{"compound": "the reaction SiH3CH3* → SiH2CH3* + H* on Ni/Si-terminated NiSi(111) precovered with 1.9 dmap per nm²", "system": "1.54 nm² cell, dmap: 1-dimethylamino-2-propoxide", "method": "optB88-vdW//rev-vdW-DF2", "remark": "the same calculation in rev-vdW-DF2 missed its lab check on clean surfaces' barriers; the layer has a lower arrangement that the search missed; the saddle has no imaginary mode on a rigid slab; the barrier may be too low, as DFT didn't follow the whole path; the clean surface's cell may differ in width", "energy of the transition state less that on the clean surface, both relative to the gas [eV]": -0.24}
{"compound": "H loss from SiH₄* to give SiH₃* and H* on the Si-terminated (112) facet of tetragonal-phase MoSi₂ already carrying 6.5 I adatoms per nm²", "system": "1.24 nm² cell", "method": "optB88-vdW//rev-vdW-DF2", "remark": "the same calculation in rev-vdW-DF2 missed its lab check on clean surfaces' barriers; the layer has a lower arrangement that the search missed; the surface itself rearranges; it binds differently on the clean surface", "energy of the transition state less that on the clean surface, both relative to the gas [eV]": 0.74}
{"compound": "the reaction NH3* → NH2* + H* on Ru(10-15) precovered with 1.8 (EtCp) per nm²", "system": "1.69 nm² cell", "method": "optB88-vdW//rev-vdW-DF2", "remark": "the same calculation in rev-vdW-DF2 missed its lab check on clean surfaces' barriers; the clean surface's cell may differ in width", "energy of the transition state less that on the clean surface, both relative to the gas [eV]": 0.38}
{"compound": "splitting of adsorbed WOCl₄ into adsorbed WOCl₃ and one Cl adatom on the Si-terminated (112) face of tetragonal WSi₂ precovered with chlorine at an areal density of 6.4 atoms/nm²", "system": "1.24 nm² cell", "method": "r2SCAN+rVV10//rev-vdW-DF2", "remark": "the same calculation in rev-vdW-DF2 missed its lab check on clean surfaces' barriers; the layer has a lower arrangement that the search missed; the surface itself rearranges; may include a further rebuilding of the surface; the clean surface was searched harder than the layer; only an estimate, as no saddle converged; it binds differently on the clean surface; the clean surface's value is doubtful", "energy of the transition state less that on the clean surface, both relative to the gas [eV]": 2.46}
{"compound": "the reaction Ir(cod)(Cp)* → Ir(cyclo[CCH2CH2CHCHCH2CH2CH])(Cp)* + H* on Ir(211) precovered with 7.7 CO per nm²", "system": "1.82 nm² cell, cod: 1,5-cyclooctadiene", "method": "optB88-vdW//rev-vdW-DF2", "remark": "the same calculation in rev-vdW-DF2 missed its lab check on clean surfaces' barriers; the clean surface was searched harder than the layer; it binds differently on the clean surface", "energy of the transition state less that on the clean surface, both relative to the gas [eV]": 1.69}
{"compound": "Cl loss from SiH₃Cl* to give SiH₃* and Cl* on the Si-terminated (10-12) facet of NbSi₂ already carrying 6.5 Br adatoms per nm²", "system": "1.53 nm² cell", "method": "r2SCAN+rVV10//rev-vdW-DF2", "remark": "the same calculation in rev-vdW-DF2 missed its lab check on clean surfaces' barriers; the surface itself rearranges; only an estimate, as no saddle converged; it binds differently on the clean surface", "energy of the transition state less that on the clean surface, both relative to the gas [eV]": 1.59}
{"compound": "reaction Ni(CH2CHCH2)(Cp)* → Ni(Cp)* + CH2CHCH2* on Si-terminated NiSi2(111) precovered with 15.6 Ni per nm²", "system": "1.15 nm² cell", "method": "RPBE//rev-vdW-DF2", "remark": "DFT didn't follow the whole path; it binds differently on the clean surface", "energy of the transition state less that on the clean surface, both relative to the gas [eV]": 0.31}
{"compound": "bond scission step AlI₃* → AlI₂* + I* on the Al/Sc-terminated (111) facet of Al₃Sc at an initial coverage of 7.7 Br* per nm²", "system": "1.16 nm² cell", "method": "optB88-vdW//rev-vdW-DF2", "remark": "the same calculation in rev-vdW-DF2 missed its lab check on clean surfaces' barriers; it binds differently on the clean surface", "energy of the transition state less that on the clean surface, both relative to the gas [eV]": 3.02}
{"compound": "the reaction Cu(P(CH3)3)(acac)* + H* → Cu(P(CH3)3)* + Hacac* on Al-terminated θ-CuAl2(001) precovered with 16.4 H per nm²", "system": "1.83 nm² cell, Hacac: acetylacetone (enol), acac: acetylacetonate", "method": "RPBE//rev-vdW-DF2", "remark": "the barrier may be far too high, as the path may not begin at the reactant's lowest pose; the surface itself rearranges; the layer rearranges into a higher form than its reference, and a lower one may exist; may include a further rebuilding of the surface; the clean surface was searched harder than the layer; only an estimate, as no saddle converged; the clean surface's cell may differ in width; the clean surface's value is doubtful", "energy of the transition state less that on the clean surface, both relative to the gas [eV]": 2.98}
{"compound": "the reaction Co(iPr-amd)2* → Co(CH3CH(CH2)NC(CH3)NCH(CH3)CH3)(iPr-amd)* + H* on Co/Si-terminated CoSi(100) precovered with 0.6 iPr-amd per nm²", "system": "1.56 nm² cell, iPr-amd: N,N'-diisopropylacetamidinate", "method": "r2SCAN+rVV10//rev-vdW-DF2", "remark": "the same calculation in rev-vdW-DF2 missed its lab check on clean surfaces' barriers; the barrier may be far too high, as the path may not begin at the reactant's lowest pose; the clean surface was searched harder than the layer; the slab's lower magnetic state isn't used; may be off by tenths of an eV, from the treatment of spin; may be bound too weakly, as this method favours another spin; it binds differently on the clean surface", "energy of the transition state less that on the clean surface, both relative to the gas [eV]": 2.35}
{"compound": "SiH₂Cl₂* → SiHCl₂* + H* step on Ni-terminated δ-Ni₂Si(100), indexed with b < a < c, at an Si precoverage of 13.4 nm⁻²", "system": "1.05 nm² cell", "method": "r2SCAN+rVV10//rev-vdW-DF2", "remark": "the same calculation in rev-vdW-DF2 missed its lab check on clean surfaces' barriers; the surface itself rearranges; it binds differently on the clean surface", "energy of the transition state less that on the clean surface, both relative to the gas [eV]": 2.06}
{"compound": "surface reaction SiHCl₃* → SiHCl₂* + Cl* on silicon-terminated Mo₃Si(110) precovered with 3.0 CO/nm²", "system": "1.35 nm² cell", "method": "rev-vdW-DF2", "remark": "this method missed its lab check on clean surfaces' barriers; DFT didn't follow the whole path; the clean surface's value is doubtful", "energy of the transition state less that on the clean surface, both relative to the gas [eV]": 0.02}
{"compound": "reaction Al(dmap)(CH3)2* → Al(CH3)2* + dmap* on Al/Ni-terminated NiAl(110) precovered with 2.4 dmap per nm²", "system": "1.64 nm² cell, dmap: 1-dimethylamino-2-propoxide", "method": "RPBE//rev-vdW-DF2", "remark": "the layer has a lower arrangement that the search missed; the layer rearranges into a higher form than its reference, and a lower one may exist; it binds differently on the clean surface", "energy of the transition state less that on the clean surface, both relative to the gas [eV]": 1.90}
{"compound": "ALD surface step RhH(CO)₄* + O* → RhH(CO)₃* + CO₂* on Rh(111) with 10.2 nm⁻² of preadsorbed O", "system": "1.57 nm² cell", "method": "optB88-vdW//rev-vdW-DF2", "remark": "the same calculation in rev-vdW-DF2 missed its lab check on clean surfaces' barriers; the barrier may be too high, as the path starts above the reactants' lowest state; the clean surface's cell may differ in width; the clean surface's value is doubtful", "energy of the transition state less that on the clean surface, both relative to the gas [eV]": 3.24}
{"compound": "elementary step Si₃H₈* → SiH₃SiH₂* + SiH₃* over the Si termination of TaSi₂(10-12) covered by an additional 11.8 Si atoms per nm²", "system": "1.53 nm² cell", "method": "optB88-vdW//rev-vdW-DF2", "remark": "the same calculation in rev-vdW-DF2 missed its lab check on clean surfaces' barriers; it binds differently on the clean surface; the clean surface's value is doubtful", "energy of the transition state less that on the clean surface, both relative to the gas [eV]": 1.25}
{"compound": "dissociation step *SiH(CH₃)₃ → *SiH(CH₃)₂ + *CH₃ on Br/Mo(110) with 5.3 Br atoms per nm² already on the surface", "system": "1.12 nm² cell", "method": "optB88-vdW//rev-vdW-DF2", "remark": "the same calculation in rev-vdW-DF2 missed its lab check on clean surfaces' barriers; the layer rearranges into a higher form than its reference, and a lower one may exist; only an estimate, as no saddle converged; it binds differently on the clean surface", "energy of the transition state less that on the clean surface, both relative to the gas [eV]": -0.10}